Calculated properties

orthorhombic ZrTi3O8 (zirconium titanium oxide) (C222)
functional: GGA-PBEsol
isotropic shear modulus μ (Hill approximation): 49.00 GPa
E_VRH: 135.3 GPa
maximum zone-centre vibrational frequency of the computational cell: 821.1 cm-1
alloy formation enthalpy from the I41/amd parent compounds TiO2 and ZrO2: 19.07 meV per atom
VRH Poisson's ratio: 0.381
polycrystalline P-wave velocity: 7.827 km/s

rock-salt ZrN (Fm-3m), at 10 GPa
functional: r²SCAN
bulk resistivity at room temperature: 12.4 micro-ohm cm
measured: ZrN (cubic (A1), Fm-3m) at ambient pressure: resistivity = 13.6 μΩ cm

cubic disodium sulfide
functional: PBE+D3
electron effective mass m*: 0.29 m₀

matlockite-type SrFCl
functional: PBE+D3
harmonic average of the effective mass of holes over crystal directions: 1.489 m₀